Computed values

tetragonal As2Cd3S8 [P-4n2, tetragonal] / HSE06+D3 / magnetic moment: 0.00 Bohr magnetons per atom
tetragonal Ge2La9RaS8 [P4/nmm, tetragonal] / DFT-r2SCAN / magnetic moment: 0.00 Bohr magnetons per atom